Au8HfSc5 in Cmmm
functional: HSE06 hybrid DFT
cell volume per atom: 19 Å3/atom